Computed values

At the r2SCAN with spin–orbit coupling level, electrons in GaS2 (P-1) shows a Seebeck coefficient at 900 K (doping 1e+18 per cm³) of -642 μV/K, a Seebeck coefficient at 900 K (doping 1e+19 per cm³) of -446 μV/K, a Seebeck coefficient at 900 K (doping 1e+20 per cm³) of -259 μV/K and a Seebeck coefficient at 900 K (doping 1e+21 per cm³) of -103 μV/K.
According to r2SCAN, InGe2NbO8 (I-4m2) has a highest polar longitudinal frequency of 898 cm-1.